| Compound | System | Method | Remark | I_IR per cell (E ⊥ surface) [km/mol] |
|---|---|---|---|---|
| bare α-quartz SiO2(0001), closed by siloxane bridges | band of the antisymmetric C-H stretch of CH3 bonded to Si (6 modes per cell) at the reacting site after the step SiMe3(NMe2) → SiMe3* + NMe2*, 1.4 nm² cell | rev-vdW-DF2 | not checked against measurements; the product may have lower forms | 18 |